When a Zn atom (neighbours O at 1.87, 1.95, 1.97 and 2.04 Å; nearest metal Ga at 2.95 Å; 4.42 Å from the defect) at an O vacancy holding one H (charge 0; as H on metal; the missing O was bonded to 3 Ga; nearest metals Ga at 1.7 Å, Ga at 2.0 Å, Ga at 2.0 Å, Zn at 3.5 Å and Ga at 3.5 Å) in gallium zinc oxide (amorphous, 2 Ga per 1 Zn) is calculated with HSE06 on r2SCAN geometries (remark: not checked against measurements; a learned potential made the glass; the isotropic part lacks core polarization; this form is never the stable one in HSE06), the ⁶⁷Zn Fermi contact coupling constant is 16.3 MHz, the principal value of A(⁶⁷Zn) with the smallest magnitude is 15.3 MHz, the ⁶⁷Zn hyperfine tensor eigenvalue of second-largest magnitude is 15.7 MHz and the largest-magnitude ⁶⁷Zn A-tensor principal component is 17.7 MHz.
When a Zn atom (neighbours O at 1.90 and 1.92 Å; H at 1.75 Å; nearest metal Zn at 2.69 Å; 1.54 Å from the defect) at an O vacancy holding one H (charge 0; as H on metal; the missing O was bonded to 1 Ga and 3 Zn; nearest metals Zn at 1.5 Å, Zn at 1.9 Å, Zn at 2.3 Å, Ga at 2.5 Å and In at 3.6 Å) in amorphous 1:3:6 indium-gallium-zinc oxide is calculated with r2SCAN meta-GGA (remark: not checked against measurements; a learned potential made the glass; it may ionize in a larger cell; the isotropic part lacks core polarization; this form is never the stable one in HSE06), the ⁶⁷Zn Fermi contact coupling constant is 250 MHz, the principal value of A(⁶⁷Zn) with the smallest magnitude is 237 MHz, the ⁶⁷Zn hyperfine tensor eigenvalue of second-largest magnitude is 240 MHz and the largest-magnitude ⁶⁷Zn A-tensor principal component is 273 MHz.